First-principles data

When a (100)-oriented surface of CaAlSiN3 (P2_1, No. 4) (slab thickness = 9.8 Å) is calculated with DFT (r2SCAN), the ionisation energy is 3.84 eV.